DFT results

## platinum(IV) sulfide (P-3m1), -1.5% [11-20] uniaxial strain, lateral dimensions fixed
MACE-MPA-0+D3(BJ) (machine-learned potential) results
remark: doubtful: it relaxed to a cell whose proportions differ from the given one's by over 8%
lowest zone-center optical phonon frequency (negative if imaginary): 276.0 cm^-1

## mercury cadmium selenide HgCdSe$_2$ (P3m1), P = 1 GPa
DFT (PBE) results
average volume per atom: 29.6 A^3/atom

## Li$_2$HCl (R-3m), +1% axial strain in the [1-100] direction
DFT (PBEsol) results
average volume per atom: 12.8 A^3/atom

## CoCu$_3$Al$_4$ intermetallic (P3m1)
PET-OMat-S (machine-learned potential) results
E$_f$: -0.02 eV per atom

## TaNb$_3$Co$_{12}$ intermetallic (Pmm2), -3.6% [010] uniaxial strain, lateral dimensions fixed
SevenNet-0 (machine-learned potential) results
energy relative to the unstrained structure: 16.05 meV per atom
uniaxial stress (+ tensile, − compressive): -12.89 GPa

## RuCoNiAl (F-43m)
WC results
net magnetic moment μ: 0.44 Bohr magnetons per atom

## AgPdNi2Si4 (Pm)
DFT (PBEsol) results
density of states N(E) averaged over approximately E$_F$ ± 0.2 eV: 0.336 states/eV per atom

## rhombohedral lanthanum gallium oxide (R-3c), initially R3c
vdW-DF-cx results
E$_f$: -2.93 eV per atom

## niobium tungsten sulfide NbW$_3$S$_8$ (Imm2), -3% equibiaxial strain in (010), other strain components zero
rev-vdW-DF2 results
density of states N(E) averaged over approximately E$_F$ ± 0.4 eV: 0.299 states/eV per atom
energy relative to the unstrained structure: 31.30 meV per atom
half-trace of the in-plane stress tensor (compression negative): -9.504 GPa

## Sr2TiRuO6 (P4/mmm), -0.75% biaxial strain in the (001) plane
SevenNet-0 (machine-learned potential) results
average volume per atom: 12.3 A^3/atom

## sodium chromium sulfide NaCr$_2$S$_4$ (P2/m)
DFT (PBE) results
average volume per atom: 20.0 A^3/atom

## SnSb2O6 (R3), +1.5% uniaxial strain along [11-20]
PBE+D3(BJ) results
electron effective mass m*: 1.31 m₀